First-principles data

Calculations on Ba3NiSb2O9 (P63mc) with BLYP yield an energy of formation of -1.95 eV/atom.

With PBE0, we obtain for Ba2BiInS5 (Cmc2_1) an energy of formation of -1.42 eV/atom.

Calculations on rock-salt TmTe (Fm-3m) (4f electrons in the valence) with HSE06 hybrid DFT yield an energy of formation of -1.81 eV/atom.

Calculations on HoRh (Pm-3m) with HSEsol yield an energy of formation of -1.09 eV/atom. Measurements on it find a formation enthalpy of -174 kJ/mol (298 K, high temperature calorimetry).